Computed values

reaction cyclo[CH2CH2CH2CHCHCH]* → chd* + H* on Mo/Si-terminated tetragonal MoSi2(110), chd: 1,3-cyclohexadiene by optB88-vdW//rev-vdW-DF2 (remark: not checked against measurements) → reaction energy for separately adsorbed reactants and products -0.08 eV
2×1-reconstructed Si0.5Ge0.5(100) surface, one F per dimer atom, etch step (*Ge)(*Si)(*SiF)GeF + F(g) → (*Ge)(*Si)GeF2 + *SiF• (F• breaking the Ge-Si dimer bond, from the Ge side), at a site where one Ge atom starts bonded to F at 1.74, Si at 2.40, Si at 2.47, Ge at 2.44 Å, 1.22 nm² cell by r2SCAN+rVV10 (remark: one random arrangement of the alloy) → difference in zero-point vibrational energy between the product and the separated reactants 0.04 eV
hydroxylated monoclinic ZrO2(-111) surface (4.5 bridging OH/nm²), surface O atom (bonded to 3 Zr, and to Si of the adsorbate; 1.1 Å below the adsorbate-free surface's top heavy atom) beside intact adsorbed SiH2(NHtBu)2, surface coverage 0.75 nm⁻² by r2SCAN on r2SCAN+rVV10 geometries (remark: a bond of the surface opens) → ground-state Bader charge of O -1.51 e, q_Bader(O) with the core hole (hole charge included) -0.92 e
reaction Al(C2H5)2(acac)* → Al(C2H5)2* + acac* on Al/Cu-terminated θ-CuAl2(101), acac: acetylacetonate by RPBE//rev-vdW-DF2 (remark: this method puts whole depositions too far uphill) → reaction energy for separately adsorbed reactants and products -0.22 eV
4H-silicon carbide, Si-site vanadium complexed with a H interstitial defect, at the k site of Si, total magnetic moment 1 μ_B for q = +1 and 2 μ_B for q = 0 by DFT-HSE06 (remark: such energies were too low in their lab check) → vertical emission energy for recombination of a conduction band electron with the defect in charge state +1 1.37 eV, vertical absorption energy for exciting an electron from the defect at charge 0 to the conduction band 2.40 eV, vertical transition energy for radiative hole capture, initial charge state 0 0.74 eV, optical ionization energy (vertical) for hole detrapping from charge +1 1.77 eV
pristine bixbyite In2O3(111), etch step SOCl2(g) → Cl (on 2 In) + SOCl (on 1 In and 1 O), with the surface's In-O parted (SOCl2 breaking its S-Cl bond), periodic slab with a lateral area of 1.78 nm² by HSE06-D3(BJ)//r2SCAN+rVV10 (remark: not checked against measurements) → activation energy Ea with respect to the adsorbed reactant state 0.30 eV, ETS (relative to separated reactants) -0.72 eV, ΔE‡_rev 2.35 eV
aminated (001) surface of monoclinic HfO2 with 3.8 bridging NH2 and 3.8 bridging OH groups per nm², surface O atom (bonded to H and 2 Hf; donating an H bond to O; 0.4 Å below the adsorbate-free surface's top heavy atom) beside reacted ClF3 (split into ClF (with no bond to the surface) and 2 × F (on Hf)), surface coverage 0.95 nm⁻² by HSE06 ΔSCF on r2SCAN+rVV10 geometries (remark: its lab check passed, but had no case like this; the surface is metastable, as it has a lower form; other products may be lower) → O 1s BE (vs. E_vac of the adsorbate-free surface, one-point calibration to experiment) 535.92 eV, ΔEB(O 1s) relative to the substrate line 1.22 eV
a-InGaZnO (In:Ga:Zn = 3:1:1), Zn atom (bonded to 4 O; 2.23 Å from the defect) at an O vacancy holding one H (charge +1; as H on metal; the missing O was bonded to 3 In and 1 Zn; nearest metals In at 2.1 Å, In at 2.2 Å, Zn at 2.2 Å, In at 2.4 Å and Ga at 2.9 Å) by LAK on r2SCAN geometries (remark: such values missed their lab check; a learned potential made the glass) → C_Q (e²qQ/h) of ⁶⁷Zn -25.4 MHz
gas-phase dissociative electron attachment e⁻ + Mg(EtCp)(NH2) → Mg(EtCp)⁻ + NH2 by PBE0-D3(BJ)//ωB97X-D3(BJ) (remark: not checked against measurements) → Eth (thermochemical, 0 K) 2.43 eV
bare rutile TiO2(110), ordered monolayer of the carboxylic acid C9H18O2 (R-COOH → RCOO* + H*, R = octyl, H* on a surface anion) by BEEF-vdW on rev-vdW-DF2 geometries (remark: this kind of calculation missed its lab check; sensitive to the slab's thickness; at one density or more, not every molecule is bonded to the surface; at one density or more, protons moved, so the layer isn't quite the equation's product) → surface coverage that minimizes the energy per molecule (out of 2.61, 3.49 and 5.23) 2.61 molecules/nm²
cubic boron nitride (BN) (#216), O–vacancy defect pair (O_N–V_N), charge +1, spin 1/2, about Cs symmetry, nucleus: B with 3 N at 1.54 to 1.61 Å and 1 B at 1.93 Å, 1.93 Å from the atom with the most spin by DD-PBE0 on HSE06 geometries (remark: this charge is never the stable one) → isotropic hyperfine parameter a for ¹¹B 91.1 MHz, dipolar hyperfine coupling T of ¹¹B (A∥ = a_iso + 2T) 14.9 MHz, ¹¹B quadrupolar coupling constant CQ 0.73 MHz, net unpaired spin inside the atomic Voronoi polyhedron 0.169 electrons
the reaction W(CO)6(g) + 12 H2(g) → W(s) + 3 C2H4(g) + 6 H2O(g) by RPBE//rev-vdW-DF2 (remark: this method missed its lab check, putting depositions too far uphill) → electronic energy change of the reaction, ΔE -4.62 eV, ΔG at 200 °C with each gas at 1 bar -0.87 eV, ΔG at 300 °C with each gas at 1 bar -0.50 eV, ΔG at 400 °C with each gas at 1 bar -0.09 eV
gaseous TaF5(OMe2), name: (dimethyl ether)pentafluorotantalum by G0W0@ωB97X-D3(BJ)//ωB97X-D3(BJ) (remark: not checked against measurements) → vertical ionization energy from occupied level 19 (counted from the HOMO, degenerate levels as one) 36.5 eV
SiO2(101) (α-cristobalite, 4.9 single silanols/nm²), reaction O-SiH(NMe2)2* + tBuOH → O-SiH(NMe2)(OtBu)* + HNMe2 (co-reactant's ligand exchange; following O-H* + SiH(NMe2)3 → O-SiH(NMe2)2* + HNMe2; the grafted Si is bonded to one O of the surface), periodic cell with a 1.63 nm² cross section by transition-state theory on rev-vdW-DF2//r2SCAN+rVV10 (remark: r2SCAN+rVV10 missed its lab check on barriers; a higher saddle may lie on the way) → log10 surface reaction rate constant (s⁻¹, from the adsorbed state, 100 °C) -3.6, log10 surface reaction rate constant (s⁻¹, from the adsorbed state, 200 °C) -0.4, log10 surface reaction rate constant (s⁻¹, from the adsorbed state, 300 °C) 1.7, log10 surface reaction rate constant (s⁻¹, from the adsorbed state, 400 °C) 3.1
amorphous SiOC (9 at.% C, no H, modeled as Si42C10O64), reaction Si-C + CH3OH → Si-OCH3 + H-C of one molecule with one Si-C bond, at one 1.94 Å bond picked for a low transition state, with the attacked Si bonded to 3 O and 1 C, and the leaving C to 4 Si at angles of 106°, 110° and 114° to the bond, in the product by r2SCAN+rVV10 (remark: the glass is a bond-switching model) → net Bader charge of the silicon atom under attack 3.23 e, Bader charge on the leaving C atom -2.16 e, net Bader charge on the reacting molecule's O -1.38 e, Bader charge of the transferred hydrogen 0.04 e
zinc-blende indium(III) phosphide, P-site Ga (Ga_P), charge 0, spin 1, about C3v symmetry, nucleus: Ga with 4 In at 2.54 to 2.69 Å, part of the defect and with the most spin by r2SCAN on HSE06 geometries (remark: the ground state is unsure; the isotropic part lacks core polarization; in a test radical the isotropic part was over 25% off the all-electron value) → ⁶⁹Ga isotropic hyperfine coupling -117 MHz, Ga-69 dipolar hyperfine constant A_dip (A∥ = A_iso + 2A_dip) -44.7 MHz